Calculated properties

Formula	Space group	Functional	Result
monoclinic InLi7O4	C2/m, No. 12	SevenNet-0 (machine-learned potential)	VRH shear modulus G 9.65 GPa; Hill-averaged Young's modulus 26.83 GPa; Poisson's ratio (Voigt–Reuss–Hill average) 0.390; longitudinal wave velocity of the polycrystalline aggregate 4.686 km/s; v_t (polycrystal) 1.993 km/s; Debye temperature Θ_D from the average sound velocity 285.6 K
MgCdZn4O6	Cm	DFT (PBE)	a 12.21 Å; b lattice parameter 3.334 Å; c-axis lattice parameter 7.907 Å; density ρ 5.266 g/cm³; average nearest-neighbor distance ⟨d_NN⟩ 2.009 Å; interaxial angle β in the conventional cell 104.4 degrees